| Compound | Symmetry | System | Method | Depth of the defect donor level from the conduction band edge (HSE06 hybrid functional) [eV] | HSE06 trap depth of the deepest defect level, relative to the nearest band edge [eV] |
|---|---|---|---|---|---|
| monoclinic V₄Ba₃O₁₃ | No. 15 | F-for-O substitution | the study of a defect in HSE06 (with r2SCAN's lattice and size correction) | 1.75 | 1.75 |